First-principles data

Task: estimate the PBEsol at r2SCAN's lattice result for a vacancy of Sr next to interstitial H in tetragonal SrTiO3 in I4/mcm (charge -1, Cs symmetry) (remark: the perfect host has unstable modes in r2SCAN).
Answer: bond length r(H–O) in the defect centre 0.979 Å and d(H···O) from the defect H to the closest acceptor it faces 2.581 Å

Q: What does HSE06 at r2SCAN's lattice give for a vacancy of Al next to interstitial H in theta-Al2O3 in C2/m (charge -1, Cs symmetry)?
A: The bond length r(H–O) in the defect centre is 0.967 Å and the d(H···O) from the defect H to the closest acceptor it faces is 2.131 Å.

Q: What does RPBE at r2SCAN's lattice give for a vacancy–H defect pair (V_{Ti}–H_{i}) in rutile TiO2 in P42/mnm, no. 136 (charge state -3, Cs symmetry) (remark: the perfect host has unstable modes in r2SCAN)?
A: The bond length r(H–O) in the defect centre is 0.978 Å and the d(H···O) from the defect H to the closest acceptor it faces is 2.135 Å.